Computed values

1. interstitial Si near the interface of HfO2/SiO2 on Si(001), 1.7 Å into the amorphous SiO2 from interface 2, the first interface of SiO2 with HfO2, bonded to 2 O at charge +2, bonded to 3 O + 1 Si at charge 0: HISS (remark: one site in one model; shallow levels aren't counted; includes a wider rearrangement of the stack) equilibrium charge state at EF = E_VBM of Si 2 e, thermodynamically stable charge state for EF at the Si CBM 1 e